First-principles data

ordered Cd0.5Hg0.5Se [P-4m2, No. 115] by HSEsol (remark: doubtful: it includes the strain energy of another functional's geometry) -> excess enthalpy over a mechanical mixture of F-43m HgSe and F-43m CdSe 3.743 meV per atom